Simulation summary

Formula & System & Functional & Remark & E$_{TS}$ − E$_{IS}$, with the adsorbed state as initial state (IS) [eV] & Transition-state energy relative to the separated reactants [eV] \\
\hline
model SiOCH: methylated a-SiO$_{2}$, 2.8 Si-CH$_{3}$ nm⁻², 1.4 OH nm⁻² & reaction O-H* + MoOF4 → O-MoOF3* + HF, lateral cell area: 1.45 nm² & r²SCAN+rVV10 & this method missed its lab check on barriers; one patch of a glass that a learned potential made; the slab may have a lower form & 0.85 & -0.06 \\